optPBE-vdW gives Nb<sub>3</sub>HfV<sub>2</sub>GeSi<sub>2</sub> [Amm2, no. 38] (remark: doubtful: it includes the strain energy of another functional's geometry) an enthalpy of mixing ΔH<sub>mix</sub> from the P-62m end members Nb<sub>3</sub>Hf<sub>3</sub>GeSi<sub>2</sub> and Nb<sub>3</sub>V<sub>3</sub>GeSi<sub>2</sub> of 29.92 meV per atom.